With B3LYP-D4/C-PCM with 12 explicit outer waters, we obtain for [Zr(C2H4NO2)(OH)3(H2O)] in water (octahedral, singlet, ligand bound by 1 amine N and 1 carboxyl O; ligand, in any protonation state: glycinate) a mean zirconium–carboxyl oxygen bond length of 2.192 Å, a Zr–N(ligand amine) distance (mean) of 2.390 Å, a mean Zr–O(hydroxo) distance of 2.012 Å, a ⟨r(Zr–OH2)⟩ of 2.338 Å, a number of H-bonds donated to outer-shell waters of 6 and a number of hydrogen bonds accepted from outer-sphere water molecules of 7.